{"compound": "AlB2-type MgB2", "space_group": "P6/mmm", "system": "+3% uniaxial strain along [11-20], other dimensions held", "method": "mBEEF", "calculated electronic band gap [eV]": 0.0, "experiment": "unstrained MgB2 (P6/mmm): band gap 0 eV (a metal, no gap)"}